Calculated properties

Crystal & Case & Theory & Remark & Initial-state Zn 1s binding-energy shift (relative to its element's mean in the defect-free film) [eV] & Initial-state Zn 1s binding-energy shift (relative to the same atom without the defect) [eV] \\
\hline
amorphous Ga-Zn oxide (Ga:Zn = 1:5) & Zn atom (bonded to 4 O and 1 H; to 5 O without the defect; 1.80 Å from the defect) at interstitial H (charge -1; as H on metal; nearest metals Zn at 1.7 Å, Zn at 1.8 Å, Zn at 2.9 Å, Zn at 3.0 Å and Ga at 3.1 Å) & r2SCAN meta-GGA & not checked against measurements; a learned potential made the glass; usually not the lowest form at this charge; without the cell's charged background, about 0.2 eV higher per unit of positive charge; with the core hole its sign may differ & 0.23 & 0.22 \\